Within DFT-r2SCAN, AlTi₃N₄ (Pm3̄m, cubic) is found to have an average QTAIM atomic volume of Al of 3.6 Å^3, an average QTAIM atomic volume of Ti of 7.5 Å^3 and an average QTAIM atomic volume of N of 12.0 Å^3. Within DFT-r2SCAN, Sr2RuPdN (P4/mmm) is found to have an Im ε_inter at ħω = 3 eV of 5.9 and an Im ε_inter at ħω = 5 eV of 2.9. Within DFT-r2SCAN, CrFe₄Pt (F4̄3m, cubic) is found to have a computed energy gap of 0.00 eV. Within r2SCAN+rVV10, La3HfAs4 (Cmmm) is found to have an average QTAIM atomic volume of La of 22.4 Å^3, an average QTAIM atomic volume of Hf of 15.8 Å^3 and an average QTAIM atomic volume of As of 32.0 Å^3. La₂Mg₄NiPt (Amm2, orthorhombic) was studied in DFT-r2SCAN, where its R at λ = 450 nm equals 58 %, its R at λ = 550 nm equals 62 %, its R at λ = 633 nm equals 61 % and its R at λ = 650 nm equals 60 %. Within r2SCAN+rVV10, the Mössbauer hyperfine parameters of 119Sn in Sn₃As₂Te₆ (P3̄, trigonal) is found to have an average isomer shift relative to CaSnO₃ or SnO₂ of 3.61 mm/s. La₃Ag₂Al (P3̄m1, trigonal) was studied in DFT-r2SCAN, where its computed energy gap equals 0.00 eV. HfNiRh₂ (P4/mmm, tetragonal) was studied in DFT-r2SCAN, where its mean net atomic charge of Hf from Bader analysis equals 1.74 e, its mean net atomic charge of Ni from Bader analysis equals -0.21 e and its mean net atomic charge of Rh from Bader analysis equals -0.76 e.